DFT results

PBEsol on HSE06 geometries run on w-aluminum nitride, hydrogen–yttrium defect pair (Hᵢ–Y_Al), charge 0, spin 1/2, about Cs symmetry, nucleus: Y with 1 H at 2.15 Å and 5 N at 2.16 to 2.90 Å, part of the defect, 2.15 Å from the atom with the most spin (remark: this charge is never the stable one; the isotropic part lacks core polarization) finished: ⁸⁹Y Fermi contact coupling a_iso = 3.54 MHz, A_dip(⁸⁹Y) (A∥ = A_iso + 2A_dip) = -6.68 MHz